Simulation summary

compound & space group & system & theory & remark & result \\
\hline
an O vacancy holding one H in amorphous In-Ga-Zn oxide (In:Ga:Zn = 1:3:6) & - & charge 0, with H bonded to Zn at 1.82 Å, Ga at 1.85 Å, In at 2.05 Å, and 2.44 Å from the nearest O & DFT-r2SCAN & a learned potential made the glass & Bader net charge on hydrogen -0.49 e \\
interstitial H in a-InGaZnO4 at a reduced density of 5.53 g/cm³ & - & charge state 0, H bonded to two Zn atoms (1.67 and 1.72 Å), closest O 2.24 Å away from H & DFT-r2SCAN & a learned potential made the glass & Bader net charge on hydrogen -0.21 e \\
vanadium & Im-3m & one hydrogen atom captured by a single vacancy, hydrogen with 5 V in its first coordination shell & DFT-r2SCAN & run without spin, though r2SCAN would give the crystal moments & partial charge on hydrogen from Bader analysis -0.61 e; V_Bader(H) 5.4 Å3 \\
single H substituting for one O in amorphous In–Ga oxide of composition In:Ga = 1:2 & - & defect charge 0, H bridging Ga and In at 1.58 and 2.20 Å respectively, H to nearest O 2.69 Å & DFT-r2SCAN & a learned potential made the glass & Bader net charge on hydrogen -0.44 e \\
ruthenium metal & P6_3/mmc & H interstitial migration, rate-limiting transition state for 3D diffusion, H adjacent to 3 Ru & DFT-r2SCAN & - & partial charge on hydrogen from Bader analysis -0.22 e; V_Bader(H) 2.4 Å3 \\
ZrC & Fm-3m & H trapped at a vacancy of C, H next to 6 Zr & DFT-r2SCAN & - & partial charge on hydrogen from Bader analysis -0.74 e; V_Bader(H) 8.8 Å3 \\